First-principles data

a-SiO2 with 4.1 F/nm², ligand transfer F* + Zn(CH3)2 → CH3* + ZnF(CH3), which hands CH3 to a top Si atom (originally bonded to 3 O and 1 F), 1.45 nm^2 surface supercell by ωB97M-V//r²SCAN+rVV10 (remark: not checked against measurements; one patch of a glass that a learned potential made; the surface is metastable, as it has a lower form) -> reactant adsorption energy before reaction (negative means binding) -0.40 eV, ΔE_rxn (separated reactants → separated products) 0.28 eV, reaction energy to the adsorbed products, referenced to the separated reactants, excluding desorption -0.17 eV, E_des(product) 0.45 eV
bare Si(111), with adatoms and rest atoms (2×2), etch step CH3Cl(g) → CH3 (on 1 Si) + Cl (on 1 Si) (CH3Cl breaking its C-Cl bond), 1.54 nm² cell by RPBE//r²SCAN+rVV10 (remark: not checked against measurements) -> reactant adsorption energy before reaction (negative means binding) 0.12 eV, reaction energy from the separated reactants to the product -2.76 eV